compound	space group	system	functional	result
ScTlSnBr6	P312	-1.5% uniaxial strain along [1-100]	PBEsol	average high-frequency dielectric constant 4.693; n_avg (long-wavelength limit, mean over directions) 2.166
Cu2Te2S	No. 12	+3% (001) biaxial strain	HSE06	volume 23.3 Å³ per atom